DFT results

The band of the antisymmetric Mo-O stretch of O bonded to Mo (one mode per cell) at the reacting site after the step O-H* + MoO2Cl2 → O-MoO2Cl* + HCl on Si(100)-(2×1), with one OH and one H on each dimer, and every OH on the same side of the row (1.2 nm² cell) was studied in rev-vdW-DF2 (remark: the product may have lower forms), where its average bond length for the stretching mode equals 1.701 angstrom.

The band of the symmetric C-H stretch of CH3 bonded to Si (8 modes per cell) on α-cristobalite SiO2(101) with 4.9 Si-CH3 per nm² (1.6 nm² cell) was studied in GGA-PBEsol, where its average bond length for the stretching mode equals 1.103 angstrom.

Within GGA-PBEsol, the band of the Si-N stretch of NH2 bonded to Si (mixed with the motion of the slab's own bonds; 3 modes per cell) at the reacting site before the step N-H* + MoCl5 → N-MoCl4* + HCl on (0001) face of beta-Si3N4 carrying 6.0 NH2 sites and 6.0 NH sites per nm² (1.5 nm² cell) is found to have an average bond length for the stretching mode of 1.732 angstrom.

The band of the Al-Cl stretch of Cl bonded to Al and Ru (one mode per cell) at the reacting site after the step AlCl3 → AlCl2* + Cl* on clean Ru(0001) (1.0 nm² cell) was studied in rev-vdW-DF2 (remark: the product may have lower forms), where its average bond length for the stretching mode equals 2.283 angstrom.

Within rev-vdW-DF2, the band of the O-H stretch of OH bonded to Hf (3 modes per cell) on hydroxylated monoclinic HfO2(-111) slab carrying 2.3 bridging and 2.3 terminal OH groups per square nanometer (1.3 nm² cell) is found to have an average bond length for the stretching mode of 0.972 angstrom.